revPBE run on cubic lithium bismuthide, -2.25% [111] uniaxial strain finished: lowest Γ-point phonon frequency excluding acoustic modes (imaginary reported as negative) = 150.4 cm-1